Simulation summary

Formula & Symmetry & Case & experiment & Functional & Remark & Result \\
\hline
Dy$_{2}$InTe & No. 63 & - & - & r2SCAN & 4f moments left out & magnetic moment 0.0 μB per atom \\
Cs2Ge2S5 & C2/c & - & - & r2SCAN+rVV10 & - & E$_{f}$ -1.0 eV per atom \\
Ti6PdGe & Pm-3 & - & - & r2SCAN & - & bulk modulus B$_{0}$ 137 GPa \\
Mg$_{2}$Rh$_{3}$Ti & No. 164 & - & - & r2SCAN & - & shear modulus 77 GPa; Young's modulus E 199 GPa \\
Ir$_{3}$Y$_{2}$Zr$_{5}$ & No. 36 & - & - & r2SCAN & - & bulk modulus B$_{0}$ 110 GPa \\
Co$_{2}$Pt$_{3}$(001) & No. 139 & - & - & r2SCAN & - & work function Φ 5.2 eV \\
Ga$_{7}$GeNa$_{2}$ & No. 115 & - & - & r2SCAN+rVV10 & - & E$_{f}$ -0.1 eV per atom \\
Ti2N & Fd-3m & (100) surface & - & r2SCAN & - & work function Φ 3.6 eV \\
rock-salt NV(100) & - & - & NV (Fm-3m): work function = 3.56 eV & r2SCAN & - & work function Φ 3.6 eV \\
ilmenite NaBiO3 & R-3 & - & - & the study of doping limits (r2SCAN, against HSE06's band edges) & - & n-type pinning energy below the CBM -1.53 eV; p-type Fermi level limit above E$_{v}$ 2.00 eV \\
GaLa$_{2}$N$_{3}$ & No. 15 & - & - & HSE06 & - & calculated E$_{gap}$ 2.6 eV \\
Al$_{2}$GeTe & No. 122 & - & - & r2SCAN & - & electronic part of the relative permittivity at the r²SCAN level 10.02 \\